compound & system & functional & remark & result \\
\hline
clean (0001)-oriented α-Al$_2$O$_3$ surface & C atom (in C4H10Ga; bonded to 3 H and C; C-C 1.54 Å) of reacted GaEt3 (split into C4H10Ga (on Al and O) and C2H5 (on Al)), areal coverage of 0.73 per square nanometer & PBEsol ΔSCF on r²SCAN+rVV10 geometries & its lab check passed, but had no case like this; other products may be lower & binding energy E$_b$ of the carbon 1s level with respect to the vacuum level of the surface without adsorbates (calibrated to one measured line) 290.00 eV \\
amorphous SiO2 with 4.1 OH per nm² & C atom (in C3H8HfN; bonded to 3 H and C) of the adsorbed product of the step O-H* + (O)2Hf(NEtMe)2* → (O)3Hf(NEtMe)* + HNEtMe (earlier: Hf(NEtMe)4 binds at O-H and loses NEtMe as HNEtMe, then the grafted group loses NEtMe as HNEtMe to another O-H), coverage 0.69 per nm² & HSE06 ΔSCF on r²SCAN+rVV10 geometries & its lab check passed, but had no case like this; one small patch, and a learned potential made the glass; the surface is metastable, as it has a lower form; the product may have lower forms & binding energy E$_b$ of the carbon 1s level with respect to the vacuum level of the surface without adsorbates (calibrated to one measured line) 290.46 eV \\
pristine Ir(111) & C atom (bonded to 3 H and Al, and to Ir of the surface) of intact adsorbed AlMe2(OiPr), areal coverage of 0.98 per square nanometer & r²SCAN ΔSCF on r²SCAN+rVV10 geometries & its lab check passed, but had no case like this; partly dissociated, with a bond stretched by over 18% & Fermi-referenced C 1s XPS binding energy calibrated to a single measured peak 283.60 eV \\
surface-fluorinated (-111)-oriented monoclinic HfO$_2$ (fluorine areal density 18.3 nm⁻²) & C atom (bonded to 3 H and Si; one of 3 alike) of intact adsorbed SiMe3Cl, areal coverage of 0.76 per square nanometer & PBEsol ΔSCF on r²SCAN+rVV10 geometries & its lab check passed, but had no case like this; the surface is metastable, as it has a lower form; a bond of the surface opens & binding energy E$_b$ of the carbon 1s level with respect to the vacuum level of the surface without adsorbates (calibrated to one measured line) 290.93 eV \\
pristine Ru(0001) & C atom (bonded to 3 H and N; one of 6 alike) of intact adsorbed ZrCp(NMe2)3, areal coverage of 0.99 per square nanometer & PBEsol ΔSCF on r²SCAN+rVV10 geometries & its lab check passed, but had no case like this & Fermi-referenced C 1s XPS binding energy calibrated to a single measured peak 285.45 eV \\
OH- and H-passivated Si(100)-2×1 (one of each per dimer, OH lining one side of the row and H the other) & C atom (in C4H8O; bonded to 2 H and 2 C; one of 2 alike) of reacted butanal (inserted into a surface Si-Si bond), areal coverage of 0.85 per square nanometer & r²SCAN ΔSCF on r²SCAN+rVV10 geometries & other products may be lower & binding energy E$_b$ of the carbon 1s level with respect to the vacuum level of the surface without adsorbates (calibrated to one measured line) 289.47 eV \\
Mo(110)-(2×1) with 0.5 ML of O in threefold hollow sites & C atom (in C9H17HfN2; bonded to 3 H and N; one of 4 alike) of reacted HfCp(NMe2)3 (split into C9H17HfN2 (on Mo and O) and C2H6N (on Mo)), areal coverage of 0.89 per square nanometer & PBEsol ΔSCF on r²SCAN+rVV10 geometries & its lab check passed, but had no case like this; other products may be lower & Fermi-referenced C 1s XPS binding energy calibrated to a single measured peak 285.05 eV \\